Simulation summary

When Cs2SbSn (Pmc21, No. 26) is calculated with r2SCAN+rVV10, the volume is 42.4 Å³ per atom. We ran r2SCAN on AlCa4Zn (P4/mmm, No. 123) and found that its nearest neighbours (Ca–Zn) is 3.16 Å and its nearest neighbours (Ca–Al) is 3.22 Å. When CrNi3Pt (C2/m, No. 12) is calculated with r2SCAN, the mean Bader charge (Cr) is 0.87 e, the mean Bader charge (Ni) is 0.02 e and the mean Bader charge (Pt) is -0.91 e. We ran r2SCAN on MgZrZnIn (Pmmm) and found that its absorption of a small sphere in water (400 to 700 nm) is 14 μm²/μm³ and its absorption of a small sphere in water (700 to 1350 nm) is 6.8 μm²/μm³. We ran r2SCAN+rVV10 on GaLa4OSb (Cmcm, No. 63) and found that its electrons per atom (filled shells, La 5d) is 1.9, its band centre from the Fermi level (filled shells, La 5d) is -2.03 eV, its electrons per atom (filled shells, La 4f) is 0.2, its band centre from the Fermi level (filled shells, La 4f) is -2.17 eV, its electrons per atom (filled shells, Ga 4s) is 1.2 and its band centre from the Fermi level (filled shells, Ga 4s) is -5.70 eV. When Mg4Pt5Ta (P4/mmm, No. 123) is calculated with r2SCAN, the electrons per atom (filled shells, Ta 5d) is 4.0, the band centre from the Fermi level (filled shells, Ta 5d) is -2.92 eV, the electrons per atom (filled shells, Pt 5d) is 9.3 and the band centre from the Fermi level (filled shells, Pt 5d) is -3.52 eV. We ran r2SCAN+rVV10 on As4S5 (P21/m) and found that its elastic constant (C44) is 11.2 GPa, its elastic constant (C55) is 12.6 GPa, its elastic constant (C66) is 8.9 GPa, its elastic constant (C15) is -0.9 GPa, its elastic constant (C25) is 1.9 GPa and its elastic constant (C35) is -1.9 GPa. We ran r2SCAN+rVV10 on Fr2NbAtBr5 (I4mm) and found that its electron mass (in the ab plane) is 1.8 m_e and its electron mass (along c) is 4.2 m_e. We ran r2SCAN+rVV10 on Br2Cs6FI3 (C2/m, No. 12) and found that its field gradient Vzz (Br) is -2.14 ×10²¹ V/m², its field gradient's asymmetry (Br) is 0.06, its quadrupole coupling size (Br) is 16.0 MHz, its highest NQR line (Br) is 8.00 MHz, its field gradient Vzz (F) is 0.39 ×10²¹ V/m² and its field gradient's asymmetry (F) is 0.21. When κ-AlCCo3 is calculated with r2SCAN, the mean spins with what they induce (Co) is 0.96 μB. We ran r2SCAN on P2Pd2Y (I4/mmm, No. 139) and found that its interband ε2 (0.5 eV) is 11, its interband ε2 (0.75 eV) is 12, its interband ε2 (1 eV) is 30, its interband ε2 (1.25 eV) is 23, its interband ε2 (1.5 eV) is 17 and its interband ε2 (2 eV) is 11. When AgAlF6Tl2 (Fm-3m, No. 225) is calculated with r2SCAN, the mean Bader charge (Tl) is 0.89 e, the mean Bader charge (Ag) is 0.80 e, the mean Bader charge (Al) is 2.63 e and the mean Bader charge (F) is -0.87 e. When CoMoTiV (P4mm, No. 99) is calculated with r2SCAN, the electrons per atom (filled shells, Ti 3d) is 2.9, the band centre from the Fermi level (filled shells, Ti 3d) is -1.88 eV, the electrons per atom (filled shells, V 3d) is 3.9, the band centre from the Fermi level (filled shells, V 3d) is -1.92 eV, the electrons per atom (filled shells, Mo 4d) is 5.5 and the band centre from the Fermi level (filled shells, Mo 4d) is -2.12 eV. We ran r2SCAN on KBi(IO3)3(OH) (P-1) and found that its hole mass (at 9° from [011]) is 1.8 m_e, its hole mass (at 18° from [101]) is 2.2 m_e and its hole mass (at 14° from [110]) is 7.8 m_e. When AlMoV2 (P4/mmm, No. 123) is calculated with r2SCAN, the volume is 14.5 Å³ per atom. We ran r2SCAN+rVV10 on RbIBrF (R3m) and found that its hole mass (in the ab plane) is 2.6 m_e and its hole mass (along c) is 7.7 m_e. When P2S7 (P21/c) is calculated with r2SCAN+rVV10 shifted to the HSE06 gap, the refractive index at 589 nm (at 18° from c) is 2.36, the refractive index at 589 nm (along b) is 2.36 and the refractive index at 589 nm (at 21° from a) is 2.72. When KZn(HPO4)(H2PO4)·H2O (P-1, No. 2) is calculated with r2SCAN, the nearest neighbours (H–O) is 0.97 Å, the nearest neighbours (P–O) is 1.51 Å, the nearest neighbours (Zn–O) is 1.92 Å and the nearest neighbours (K–O) is 2.81 Å. When K2BaP2O7 (R32) is calculated with r2SCAN, the calculated band gap is 5.17 eV. We ran HSE06 on Fe4RhIr3 (Pmmm) and found that its calculated band gap is 0.00 eV. We ran r2SCAN on InMg2Rh5Si2 (P4/mbm, No. 127) and found that its mean Bader charge (Mg) is 1.64 e, its mean Bader charge (Rh) is -1.13 e, its mean Bader charge (In) is 0.54 e and its mean Bader charge (Si) is 0.92 e. When SrCo3(P2O7)2 (P21/c) is calculated with r2SCAN+U, the bulk modulus is 98 GPa. When Ba3LaZn4 (P4/mmm, No. 123) is calculated with r2SCAN, the absorption of a small sphere in water (400 to 700 nm) is 31 μm²/μm³ and the absorption of a small sphere in water (700 to 1350 nm) is 7.3 μm²/μm³. When CuKSe3Zr (Cmcm, No. 63) is calculated with r2SCAN, the band centre from the valence band top (filled shells, Se 4p) is -3.20 eV.